Computed values

When BePb3S4 (I-42m) is calculated with PET-OMAD-S (machine-learned potential), the formation energy is -0.43 eV/atom.
We ran r2SCAN+SOC on MgSc2Ag (Fm-3m) and found that its formation energy is -0.13 eV/atom.
When In4GaAl3As8 (I-4m2) is calculated with PET-MAD-S 1.6+D3(BJ) (machine-learned potential), the formation energy is -0.45 eV/atom.
When C15 ZrCr2 (Fd-3m) is calculated with MACE-MPA-0 (machine-learned potential), the formation energy is -0.04 eV/atom.
We ran r2SCAN+D3(BJ) on KNaCdSe2 (I-4m2) and found that its formation energy is -1.10 eV/atom.
When Ti5WIn2 (I4/mmm) is calculated with PET-OMat-S (machine-learned potential), the formation energy is -0.15 eV/atom.
We ran r2SCAN+D3(BJ) on Hf2SnSSe5 (Cm) and found that its formation energy is -1.17 eV/atom.
We ran MACE-MPA-0 (machine-learned potential) on PtCoSi (F-43m) and found that its formation energy is -0.52 eV/atom.